First-principles data

tetragonal AlGa₄N₅ [I4̄], (100) surface, d_slab = 10.6 Å by GGA-PBEsol -> surface formation energy 3.50 J/m2
tetragonal Na₂KAsO₄ [I4̄2m], (100) surface, d_slab = 14.3 Å by r²SCAN+D3(BJ)-ATM -> calculated direct band gap 3.902 eV
cubic GaAl₃As₄ [P4̄3m] by LDA -> highest phonon frequency at q = 0 for the cell used in the calculation 381.2 1/cm
BiSbTe₃, Si substituting for Bi in a sheet, doped with 12.5% silicon by GGA-PBEsol -> E_vac − E_F 4.95 eV
tellurium-I, neutral single vacancy, +1% biaxial strain in the (0001) plane, 27-atom supercell by r²SCAN+rVV10 (remark: doubtful) -> total spin moment per cell 0.243 μB, largest local spin magnetic moment μ_spin 0.047 μB
monoclinic AlIn₄P₃As₂ [Cm], (010) surface, d_slab = 8.3 Å by LDA -> conduction band minimum below the vacuum level 4.23 eV
monoclinic ReMoNbS₆ [Cm], sheet, layer count 2 by r²SCAN+D3(BJ) (remark: doubtful) -> IP 5.49 eV
rhombohedral AlAg [R3̄m], (112̄0) surface, d_slab = 5.9 Å by GGA-PBE -> E_vac − E_F 3.97 eV
orthorhombic TaTlS₃ [Pnma], (010) surface, d_slab = 6.9 Å by GGA-PBEsol -> IP 5.95 eV
MoSSe [Cm], sheet, 3 layers by r²SCAN+D3(BJ) (remark: doubtful) -> IP 5.37 eV
orthorhombic stannous sulfate [Pnma], sheet, layer count 2 by HSE06@PBE -> calculated energy band gap 5.03 eV
monoclinic Ga₂InScO₆ [Cm] by GGA-PBE -> average distance from In to its 6 nearest neighbors 2.197 angstrom, average distance from Sc to its 6 nearest neighbors 2.149 angstrom
cubic ZrHf₃N₄ [Pm3̄m], neutral N monovacancy (next to 4 Hf and 2 Zr), 32-atom supercell by GGA-PBEsol -> N(E) within ~0.4 eV of E_F 0.328 states/eV per atom
rock-salt InN [Fm-3m] by PW91 -> N(E) within ~0.2 eV of E_F 0.016 states/eV per atom
rhombohedral Zn₃Hg₂S₅ [R3m], (112̄0) surface, d_slab = 5.9 Å by GGA-PBEsol -> IP 5.96 eV
trigonal Al₃NPAs [P3m1], (112̄0) surface, d_slab = 3.7 Å by GGA-PBEsol -> IP 5.58 eV